{"compound": "tetragonal Ba2Pd4CuGe3", "space_group": "P-4m2", "method": "r²SCAN", "interband ε2 (0.5 eV)": 72, "interband ε2 (0.75 eV)": 41, "interband ε2 (1 eV)": 26, "interband ε2 (1.25 eV)": 18, "interband ε2 (1.5 eV)": 15, "interband ε2 (2 eV)": 11}
{"compound": "tetragonal CoRu2Ga3", "space_group": "P4/mmm", "method": "r²SCAN", "interband ε2 (0.5 eV)": 66, "interband ε2 (0.75 eV)": 31, "interband ε2 (1 eV)": 21, "interband ε2 (1.25 eV)": 15, "interband ε2 (1.5 eV)": 12, "interband ε2 (2 eV)": 12}
{"compound": "orthorhombic Zr6Zn5In", "space_group": "Immm", "method": "r²SCAN", "interband ε2 (0.5 eV)": 34, "interband ε2 (0.75 eV)": 32, "interband ε2 (1 eV)": 28, "interband ε2 (1.25 eV)": 26, "interband ε2 (1.5 eV)": 28, "interband ε2 (2 eV)": 26}
{"compound": "tetragonal LaCoNiP2", "space_group": "I-4m2", "method": "r²SCAN", "interband ε2 (0.5 eV)": 55, "interband ε2 (0.75 eV)": 39, "interband ε2 (1 eV)": 25, "interband ε2 (1.25 eV)": 20, "interband ε2 (1.5 eV)": 17, "interband ε2 (2 eV)": 14}
{"compound": "hexagonal Sc2CrGa3", "space_group": "P63/mmc", "method": "r²SCAN", "interband ε2 (3 eV)": 13, "interband ε2 (5 eV)": 13}
{"compound": "monoclinic Ca4Pd3Ag2", "space_group": "C2/m", "method": "r²SCAN", "interband ε2 (0.5 eV)": 44, "interband ε2 (0.75 eV)": 27, "interband ε2 (1 eV)": 25, "interband ε2 (1.25 eV)": 26, "interband ε2 (1.5 eV)": 18, "interband ε2 (2 eV)": 10}
{"compound": "tetragonal La5Sb2NSe", "space_group": "P4/mmm", "method": "r2SCAN+rVV10", "interband ε2 (3 eV)": 7.3, "interband ε2 (5 eV)": 9.3}
{"compound": "orthorhombic Ba2Rh4Si5", "space_group": "Cmcm", "method": "r²SCAN", "interband ε2 (0.5 eV)": 24, "interband ε2 (0.75 eV)": 21, "interband ε2 (1 eV)": 21, "interband ε2 (1.25 eV)": 21, "interband ε2 (1.5 eV)": 20, "interband ε2 (2 eV)": 19}
{"compound": "monoclinic YWB3", "space_group": "P21/m", "method": "r²SCAN", "interband ε2 (3 eV)": 11, "interband ε2 (5 eV)": 9.6}
{"compound": "orthorhombic Ca3Mg4Pt4", "space_group": "Immm", "method": "r²SCAN", "interband ε2 (3 eV)": 9.8, "interband ε2 (5 eV)": 3.7}
{"compound": "monoclinic TaAl", "space_group": "P21/m", "method": "r²SCAN", "interband ε2 (0.5 eV)": 37, "interband ε2 (0.75 eV)": 32, "interband ε2 (1 eV)": 26, "interband ε2 (1.25 eV)": 25, "interband ε2 (1.5 eV)": 28, "interband ε2 (2 eV)": 20}
{"compound": "orthorhombic V7Al", "space_group": "Cmmm", "method": "r²SCAN", "interband ε2 (0.5 eV)": 111, "interband ε2 (0.75 eV)": 70, "interband ε2 (1 eV)": 60, "interband ε2 (1.25 eV)": 42, "interband ε2 (1.5 eV)": 32, "interband ε2 (2 eV)": 22}